We ran HSE06@PBE on monoclinic In$_{2}$Ga$_{2}$P$_{3}$As in #6 (+1.5% biaxial strain in the (001) plane) and found that its calculated direct band gap is 0.838 eV.

When tetragonal Ca$_{2}$Sr$_{2}$SiGe in #115 (at 1.5 GPa) is calculated with HSE06, the calculated direct band gap is 0.817 eV.